Simulation summary

Task: estimate the HSE06 result for a (100)-oriented surface of Zr2Ge in I4/mmm, tetragonal (7.8 Å slab).
Answer: calculated bandgap 0.00 eV

Q: What does r2SCAN give for CsKAgSb in Ama2, orthorhombic (remark: doubtful)?
A: The harmonic mean of the directional hole effective masses is 1.885 mₑ.